Calculated properties

At the harmonic transition-state theory on optB88-vdW//rev-vdW-DF2 level, the reaction H2O2* + O* → OOH* + OH* on Mo(110) precovered with 10.7 O per nm² (1.12 nm² cell) (remark: the same calculation in rev-vdW-DF2 missed its lab check on clean surfaces' barriers; an adsorbed state may be short-lived; the layer has a lower arrangement that the search missed; the layer rearranges into a higher form than its reference, and a lower one may exist; only an estimate, as no saddle converged) shows a log₁₀(k1/s⁻¹), forward step, per site with θ = 1 for each adsorbed reactant, T = 200 °C of 8.0, a log₁₀(k1/s⁻¹), forward step, per site with θ = 1 for each adsorbed reactant, T = 300 °C of 8.8 and a log₁₀(k1/s⁻¹), forward step, per site with θ = 1 for each adsorbed reactant, T = 400 °C of 9.4.